According to GGA-PBEsol, the (110) tetragonal Au2CuSc3 surface (#123) (7.0 Å film) has an electronic density of states near the Fermi level (within about 0.2 eV) of 0.936 states/eV per atom.

At the r²SCAN level, the (11-20) surface of WMoCrC3 (P3m1) (8.5 Å film) shows an electronic density of states near the Fermi level (within about 0.2 eV) of 0.482 states/eV per atom.

At the GGA-PBEsol level, the (001) monoclinic Fe2Pd5Pt2 surface (#12) (7.8 Å film) shows an electronic density of states near the Fermi level (within about 0.2 eV) of 0.954 states/eV per atom, a spin polarisation of the electronic states near the Fermi level of -29.63 % and a largest local magnetic moment (spin contribution) of 3.345 μB.

According to GGA-PBEsol, the (100) tetragonal ClCuIO2Sr2 surface (#107) (4.0 Å film) has an electronic density of states near the Fermi level (within about 0.2 eV) of 0.220 states/eV per atom.